According to PET-MAD, anharmonic (SCPH), at 300 K, on a structure that the potential relaxed and DFT didn't, tantalum technetium oxide (TaTc₂O₉) (P-3m1) (temperature: 300) has a MLIP-based SCPH volume V at T = 300 K of 13.70 A^3/atom.